Crystal	Space group	Functional	Mean atomic volume [Å³/atom]
Heusler AlCo$_{2}$V	-	BLYP	12.3
CoLa$_{2}$SrO$_{5}$	#140	PBE+U	15.1